DFT results

With rev-vdW-DF2, we obtain for Mn₂Sb₂Te₅ (space group P3̄m1) a formation enthalpy of -0.05 eV per atom. Calculations on 3R-MoSSe (space group R3m) with r²SCAN+rVV10 (remark: doubtful: it includes the strain energy of another functional's geometry) yield a formation enthalpy of -0.89 eV per atom. Calculations on the magnesium scandium niobium oxide Mg₂ScNbO₆ (space group P4/mmm) with AM05 (remark: doubtful: it includes the strain energy of another functional's geometry) yield a formation enthalpy of -2.50 eV per atom. Calculations on the hafnium tantalum niobium silicide HfTaNbSi₃ (space group I4mm) with DFT (PBEsol) yield a formation enthalpy of -0.30 eV per atom. Calculations on As2InB3N6 (space group P3m1) with DFT-LDA (remark: doubtful: it includes the strain energy of another functional's geometry) yield a formation enthalpy of -0.01 eV per atom. Calculations on ordered Si₀.₅Ge₀.₅F₄ (space group C2/m) with r²SCAN+rVV10 (remark: doubtful: it relaxed to a cell whose proportions differ from the given one's by over 8%) yield a formation enthalpy of -2.90 eV per atom. With DFT (PBE), we obtain for ordered Hf₀.₅Zr₀.₅NbS₄ (space group P2/m) a formation enthalpy of -0.90 eV per atom. With MACE-MPA-0 (machine-learned potential), we obtain for the Fe-Mn compound FeMn (space group Pm3̄m) a formation enthalpy of 0.05 eV per atom. Calculations on Ge₃ZrSn₂O₉ (space group P3̄m1) with SevenNet-0 (machine-learned potential) yield a formation enthalpy of -1.43 eV per atom. Calculations on RuNi₃GeSi₃ (space group Pm) with SevenNet-l3i5 (machine-learned potential) yield a formation enthalpy of -0.48 eV per atom. Calculations on the Ti-Ta-Ru compound TiTa₅Ru₆ (space group P2/m) with AM05 (remark: doubtful: it includes the strain energy of another functional's geometry) yield a formation enthalpy of -0.40 eV per atom. Calculations on MoReS2Te2 (space group P-6m2) with rev-vdW-DF2 yield a formation enthalpy of -0.26 eV per atom.